First-principles data

[DD-PBE0 on HSE06 geometries] monoclinic HfO2 in P21/c, Ru on Hf's site, charge +2, spin 1, about C1 symmetry: net spin on all the Hf atoms = 0.01 electrons, net spin on all the O atoms = 0.63 electrons, net spin on all the Ru atoms = 1.36 electrons